Simulation summary

Task: estimate the PBEsol, Reuss's bound at 300 K result for rhombohedral CuO₂Tb in R3̄m.
Answer: Reuss lower bound on the bulk modulus at room temperature from GGA-PBEsol 123.9 GPa

Task: estimate the PBEsol, Reuss's bound at 300 K result for Mg2NCl in R-3m.
Answer: Reuss lower bound on the bulk modulus at room temperature from GGA-PBEsol 78.9 GPa